Calculated properties

1. gadolinium indium oxide Gd3InO6 (#206): HSE06 hybrid DFT theoretical band gap 3.6 eV
2. potassium lithium arsenide KLi2As (#59): an optimally tuned hybrid with spin-orbit coupling theoretical band gap 1.9 eV